## clean Si(100)-p(2×2) with buckled dimers, one impact of a neutral 25 eV He atom, projectile launched perpendicular to the surface, aimed to miss top-layer silicon by 1.79 Å and silicon 1.4 Å deep by 0.84 Å, 0 K substrate, depths taken from the highest host atom, negative above it
r2SCAN molecular dynamics results
remark: one trajectory, not a mean
projectile depth position (t = 0.4 fs): -2.42 Å
projectile depth position (t = 2.3 fs): -1.77 Å
projectile depth position (t = 4.1 fs): -1.12 Å
projectile depth position (t = 6.1 fs): -0.47 Å
projectile depth position (t = 8.1 fs): 0.17 Å
projectile depth position (t = 10.1 fs): 0.80 Å

## monolayer of MoS2, one impact of a neutral 25 eV He atom, incident along the normal, on a line that passes 1.44 Å from S at the top and 1.89 Å from S at the top, slab at 0 K, depths below the host's highest atom, negative above it
r2SCAN molecular dynamics results
remark: one trajectory, not a mean
projectile depth position (t = 10.3 fs): 0.65 Å
projectile depth position (t = 12.5 fs): 1.28 Å
projectile depth position (t = 17 fs): 2.55 Å
projectile depth position (t = 21.3 fs): 3.83 Å
projectile depth position (t = 23.2 fs): 4.48 Å
projectile depth position (t = 27.1 fs): 5.77 Å